Computed values

According to MS2, BaCa3Ag4Sn4 (C2) (remark: doubtful: it includes the strain energy of another functional's geometry) has an energy of mixing from BaAgSn and CaAgSn in the Imm2 structure of 19.01 meV/atom.